First-principles data

[HSE06] low quartz (silica), substitutional Nb impurity at the Si site (NbSi), ground-state configuration in each charge state (remark: the supercell may bias an open shell's anisotropy; not checked against measurements): slope of the defect formation energy versus biaxial strain in the (001) plane (tensile positive) for charge state 0 = -36 meV/%, lowest slope of formation energy vs. tensile strain among defect orientations, uniaxial stress along [100], charge 0 = -30 meV/%, highest slope of formation energy vs. tensile strain among defect orientations, uniaxial stress along [100], charge 0 = 5 meV/%
[r²SCAN] amorphous InGaZnO4, O atom (bonded to 1 In and 2 Zn; 3.27 Å from the defect) at interstitial H (charge -1; as a hydroxyl; nearest metals Zn at 2.4 Å, Zn at 2.4 Å, Zn at 2.5 Å, In at 2.7 Å and Ga at 2.8 Å) (remark: not checked against measurements; a learned potential made the glass; metals trap two of the electrons, and in HSE06 such forms are almost never as stable as charge +1; includes a lasting rearrangement of the glass; without the cell's charged background, about 0.2 eV higher per unit of positive charge; with the core hole its sign may differ): O 1s binding energy shift without final-state effects, relative to the O average in the defect-free film = -0.65 eV, initial-state O 1s core-level binding energy shift relative to the same atom in the defect-free structure = 0.04 eV